First-principles data

Be-doped monoclinic Hf0.5Zr0.5O2 (P21/c) with Be on 3.12% of cation sites and charge-compensating vacancies on 1.56% of O sites, εxx = εyy = -2% referred to the polar phase's (001) plane, this phase's own lowest-energy orientation, one SQS realization, Zr16Hf15BeO63 by r2SCAN+rVV10 -> average Bader charge per Be atom 1.76 e, average Bader charge per Hf atom 2.71 e, average Bader charge per Zr atom 2.67 e, average Bader charge per O atom -1.35 e
tetragonal (P42/nmc) ZrO2 with Be on 3.12% of the cation sites and compensating vacancies on 1.56% of the O sites, stress-free, one quasi-random Zr31BeO63 cell by r2SCAN+rVV10 -> average Bader charge per Be atom 1.76 e, average Bader charge per Zr atom 2.69 e, average Bader charge per O atom -1.35 e
Be-doped monoclinic HfO2 (P21/c) with Be on 6.25% of cation sites and charge-compensating vacancies on 3.12% of O sites, zero stress, one Hf30Be2O62 special quasirandom structure (SQS) by r2SCAN+rVV10 -> average Bader charge per Be atom 1.76 e, average Bader charge per Hf atom 2.72 e, average Bader charge per O atom -1.37 e
polar Pca2₁ phase of ZrO2 with 9.38 cat.% Be and compensating vacancies on 4.69% of O sites, zero stress, one Zr29Be3O61 special quasirandom structure (SQS) by r2SCAN+rVV10 (remark: a more distorted form of the stress-free polar phase is lower) -> average Bader charge per Be atom 1.76 e, average Bader charge per Zr atom 2.68 e, average Bader charge per O atom -1.36 e
polar Pca2₁ phase of HfO2 with 3.12 cat.% Be and compensating vacancies on 1.56% of O sites, (111) epitaxial film, 0% biaxial strain, alloy modeled by one Hf31BeO63 SQS by r2SCAN+rVV10 -> average Bader charge per Be atom 1.76 e, average Bader charge per Hf atom 2.73 e, average Bader charge per O atom -1.37 e
polar orthorhombic (Pca21) ZrO2 with Be on 3.12% of the cation sites and compensating vacancies on 1.56% of the O sites, (001) film at -2% biaxial strain, one quasi-random Zr31BeO63 cell by r2SCAN+rVV10 -> average Bader charge per Be atom 1.76 e, average Bader charge per Zr atom 2.69 e, average Bader charge per O atom -1.35 e
tetragonal (P42/nmc) phase of HfO2 doped with Be on 3.12% of cation sites, with 1.56% of the O sites vacant for charge compensation, zero stress, one Hf31BeO63 special quasirandom structure (SQS) by r2SCAN+rVV10 (remark: the tetragonal cell is distorted, and is tetragonal only on average) -> average Bader charge per Be atom 1.77 e, average Bader charge per Hf atom 2.73 e, average Bader charge per O atom -1.37 e